| formula | system | method | ΔE$_{sub}$ [eV] |
|---|---|---|---|
| L12 PtCu$_3$ | $\mathrm{Sb_{Cu}}$ center, 1 in 24 | r²SCAN | -0.25 |